Simulation summary

CuGaS₂-based alloy (CuGaSe₂ fraction: 46%, dopant: Zn, doping level: 10^20.5/cm³, growth temp.: 950 °C, anion share: 1, Cu share: 1) by VASP (PBEsol) -> supersaturation -0.272 eV